3R-molybdenum disulfide in #160 by r2SCAN+D3(BJ) => calculated E$_g$^dir 1.811 eV